formula; symmetry; case; theory; remark; result
α-Si3N4; P31c; Li on Si's site, on the 6c site with 4 N neighbours at a mean 1.74 Å; r2SCAN; this charge state isn't settled; "r_min(Li–N), charge state q = -1 1.87 Å; off-center displacement of Li (charge state -1) 1.13 Å; r_min(Li–N), charge state q = -2 1.84 Å; off-center displacement of Li (charge state -2) 0.16 Å; r_min(Li–N), charge state q = -3 1.88 Å; off-center displacement of Li (charge state -3) 0.05 Å"
Si2CN4; Aea2; interstitial Li; HSE06; -; r_min(Li–N), charge state q = +1 2.18 Å
wurtzite AlN; P63mc; Li on Al's site; DD-RSH-CAM; -; "r_min(Li–N), charge state q = -2 2.03 Å; off-center displacement of Li (charge state -2) 0.02 Å"
gallium nitride (GaN); -; Li_{Ga} defect; r2SCAN; -; "r_min(Li–N), charge state q = -1 1.96 Å; off-center displacement of Li (charge state -1) 0.16 Å; r_min(Li–N), charge state q = -2 1.99 Å; off-center displacement of Li (charge state -2) 0.01 Å"
h-boron nitride; -; Li_{B} defect; DD-RSH-CAM; -; "r_min(Li–N), charge state q = 0 1.93 Å; off-center displacement of Li (charge state 0) 1.20 Å; r_min(Li–N), charge state q = -1 1.79 Å; off-center displacement of Li (charge state -1) 1.06 Å; r_min(Li–N), charge state q = -2 1.74 Å; off-center displacement of Li (charge state -2) 0.83 Å"